Calculated properties

## α-cristobalite SiO2(101) with 4.9 single silanols per nm², band of the torsion of OH bonded to Si (the lower in wavenumber of 2 such; one mode per cell) at the reacting site after the step O-SiMe3* + SiH2(NEt2)2 → O-SiH2(NEt2)* + SiMe3(NEt2) (earlier: SiMe3(NMe2) binds at O-H and loses NMe2 as HNMe2), 1.6 nm² cell
r²SCAN+rVV10 results
remark: such values missed their lab check in r2SCAN+rVV10; the product may have lower forms
harmonic frequency ω: 886 1/cm
ω_harm (D in place of H): 648 1/cm

## non-crystalline In–Ga–Zn oxide with [In]:[Ga]:[Zn] = 10:1:1, O atom (bonded to 3 In; 3.01 Å from the defect) at interstitial H (charge +1; as a hydroxyl; nearest metals In at 2.6 Å, In at 2.6 Å, Zn at 2.7 Å, In at 2.8 Å and In at 3.3 Å)
HSE06 on r²SCAN geometries results
remark: such values missed their lab check; a learned potential made the glass
¹⁷O NMR quadrupolar coupling parameter C_Q: 5.38 MHz

## first transition state for cleavage of the Si–O bond in the SiO2 cluster model Si(OSiH3)2(OH)-OH by H2F3⁻ in aqueous solution, 3 further explicit waters, etchant at 1 mol/L, associative path; at this point: Si-F forms and H transfer
ωB97M-V/SMD//B3LYP-D4 results
Si–O(leaving group) Wiberg bond index: 0.61
intrinsic atomic orbital partial charge on the central silicon atom: 1.91 e
IAO charge on the leaving O: -0.84 e
Wiberg index of the developing Si···F bond: 0.22

## amorphous Si2N2O with 1.7 NH2, 3.4 OH and 3.4 NH per nm², after adsorbing 6.8 HCl per nm², 1.18 nm² cell
rev-vdW-DF2//r²SCAN+rVV10 results
remark: a rebuilt layer, which a real surface needn't reach; one patch of a glass that a learned potential made; the starting surface has a lower form
E_vac(modified) − E_vac(unmodified), each relative to the potential deep in the slab: 1.25 eV

## gaseous Rh(allyl)2, name: bis(allyl)rhodium
binary-encounter-Bethe (BEB) theory on G0W0 levels//ωB97X-D3(BJ) results
remark: not checked against measurements
k_iz (Maxwellian, T_e = 2 eV): 1.4e-15 m³/s
k_iz (Maxwellian, T_e = 3 eV): 8.5e-15 m³/s
k_iz (Maxwellian, T_e = 5 eV): 4.3e-14 m³/s
k_iz (Maxwellian, T_e = 10 eV): 1.9e-13 m³/s

## Sn substituting for Al at the Σ3 (111)[1-10] symmetric tilt grain boundary in CsCl-type IrAl, most stable site, one solute atom per 0.62 nm²
r²SCAN results
shortest Sn-Ir distance from the solute: 2.79 angstrom
shortest Sn-Al distance from the solute: 3.18 angstrom
Bader charge of the Sn solute: 0.89 e
Voronoi cell volume of the Sn solute: 18.2 Å^3

## Pb/1T-PtSe2 monolayer (single adatom)
r²SCAN+rVV10 results
remark: may depend on the cell and k-mesh
nearest-neighbour distance to Se at the saddle point for the most facile hop: 2.80 angstrom
transition-state height above the clean surface's topmost atom, for the lowest-barrier hop: 2.12 angstrom
Bader charge at the saddle point of the lowest-barrier hop: 0.63 e
absolute Hirshfeld spin moment of the adatom at the saddle point of the easiest hop: 0.37 μ_B

## cubic gallium arsenide (space group F-43m, no. 216), interstitial F at the perfect screw dislocation, Burgers vector 1/2⟨110⟩, line along ⟨110⟩, core structure: glide set, reconstructed with a double period, one defect per 16.0 Å of line
r²SCAN results
remark: this method missed its lab check in Si
E_b to the dislocation (E_b > 0 attractive), E_F − E_VBM = 0.14 eV: 2.50 eV
E_b to the dislocation (E_b > 0 attractive), E_F − E_VBM = 0.79 eV: 1.20 eV

## amorphous Ga-Zn oxide (Ga:Zn = 1:1), Ga atom (with a share of the trapped electrons; neighbours O at 1.86, 1.93 and 2.02 Å; nearest metal Zn at 2.50 Å; 3.48 Å from the defect) at interstitial H (charge -1; as a hydroxyl; nearest metals Zn at 2.4 Å, Zn at 2.4 Å, Zn at 2.6 Å, Zn at 2.7 Å and Zn at 3.2 Å)
r²SCAN results
remark: such values missed their lab check; a learned potential made the glass; metals trap two of the electrons; includes a lasting rearrangement of the glass
⁷¹Ga QCC (C_Q): -29.5 MHz
electric field gradient asymmetry parameter: 0.67

## bixbyite In2O3 (space group Ia-3), C on O's site, net spin 1 μB at charge +3 and 0 μB at charge +2
r²SCAN results
remark: it has rearranged away from the named sites; a lower state was found; one charge is never the lowest (negative U); such energies were too low in their lab check
vertical electron photoionization energy of the defect in charge state +2: 1.64 eV

## the reaction cyclo[CH2CH2CH2CH2CH2CH2CH2CH]* → cyclo[CH2CH2CH2CH2CH2CH2CHCH]* + H* on Ir(100)
optB88-vdW//rev-vdW-DF2 results
remark: the same calculation in rev-vdW-DF2 missed its lab check
forward activation barrier from the adsorbed reactant: 0.25 eV

## transition state of the gas-phase ligand exchange Rh(C2H4)2(acac) + GeH4 → RhH(C2H4)2 + GeH3OC(CH3)(CHC(CH3)(O)), singlet path, step 1 of 2; acac: acetylacetonate
ωB97X-D3(BJ) results
imaginary-mode wavenumber (magnitude): 107 1/cm
additional inter-reactant Rh–Ge bond distance: 2.63 angstrom
Mayer bond index of the additional Rh–Ge bond joining the two reactants: 0.47
Σq_Hirshfeld (atoms of reactant 1): 0.04 e